First-principles data

With DFT-r2SCAN, we obtain for an interstitial platinum atom (Pt_i) in β-Si3N4 (total magnetic moment 1 μB for q = +1 and 0 μB for q = 0) (remark: the carrier changes its orbital on the way; one vibration describes it poorly; such barriers missed their lab check, and real ones can be far lower) a Marcus barrier for hole capture in charge state 0 of 0.00 eV.

With DFT-r2SCAN, we obtain for substitutional manganese (Mn_Si) in c-Si (total magnetic moment 3 μB for q = 0 and 4 μB for q = -1) (remark: may be a broken-symmetry spin state; the carrier changes its orbital on the way; such barriers missed their lab check, and real ones can be far lower) a Marcus-theory energy barrier to electron capture, initial charge 0 of 0.12 eV.